Within HSE, a neutral Rh vacancy in layered LiRhO2 (28-atom cell) is found to have a calculated largest E_g near the Fermi energy of 1.879 eV, a calculated energy separation between the highest filled and lowest empty states of 0.952 eV, a total magnetization of the cell of 3 Bohr magnetons and a max. atomic spin moment m_s of 0.266 Bohr magnetons.